Formula & Space group & Functional & Shortest Au–S distance [Å] & Shortest Mn–S distance [Å] \\
\hline
MnAuS$_2$ & R-3m, No. 166 & r²SCAN & 2.28 & 2.45 \\